DFT-r2SCAN predicts that a neutral C interstitial in MnAl2 (Fddd) (24-atom cell, Al-rich) (remark: doubtful) has a defect formation enthalpy ΔHf of 0.5 eV.
DFT-PBEsol gives a neutral vanadium-on-Ta antisite in TaVPt6 (P4/mmm, tetragonal) (32-atom cell, from the pure elements) a defect formation enthalpy ΔHf of 0.6 eV.